When C7H5ClO2 (P21) is calculated with HSE06+D3, the calculated smallest direct gap is 3.246 eV.
When SnZnSeTe (Cc) is calculated with PBEsol (remark: doubtful: the gap is so narrow that the bands may be inverted), the hole mass (harmonic mean over directions) is 0.279 m_e.
When ScCrB4 (#65) is calculated with r2SCAN, the energy of formation is -0.69 eV per atom.
When NaLuTe2 (#156) (P3m1 order with 25% unlike pairs) is calculated with r2SCAN, the density is 6.200 g/cm³, the mean distance to the nearest neighbour is 3.059 Å, the lattice constant a is 4.173 Å and the lattice constant c is 32.19 Å.
When SbScO3 (R3m) is calculated with DSH, the calculated band gap is 5.39 eV.
When K4Cu2PSb (Amm2) is calculated with r2SCAN, the volume is 29.4 Å³ per atom.
We ran PET-MAD-S 1.6 (machine-learned potential) on Sr2PdH4 (#139) (on the lattice of Ca2PdH4) and found that its bulk modulus is 75 GPa.
When Al7P6Sb (#8) (at 2 GPa) is calculated with GFN1-xTB (tight binding), the volume is 21.2 Å³ per atom.
We ran GFN1-xTB (tight binding) on In3Ga2P4As (#119) and found that its shear modulus (Hill average) is 26.43 GPa, its Young's modulus (Hill average) is 70.24 GPa, its elastic constant C11 is 111.9 GPa, its elastic constant C12 is 36.14 GPa, its elastic constant C13 is 55.61 GPa and its elastic constant C33 is 96.37 GPa.
We ran MS-PBEl on Nb2Se3 (P21/m) and found that its density of states within about 0.2 eV of the Fermi level is 0.467 states/eV per atom.
We ran r2SCAN on Cd2ZnS3 (#156) and found that its shear modulus (Hill average) is 20.47 GPa, its Young's modulus (Hill average) is 55.57 GPa, its elastic constant C11 is 94.99 GPa, its elastic constant C12 is 47.96 GPa and its elastic constant C13 is 45.90 GPa.
When PbCdS2 (#156) (at 1 GPa) is calculated with PBEsol, the volume is 28.5 Å³ per atom.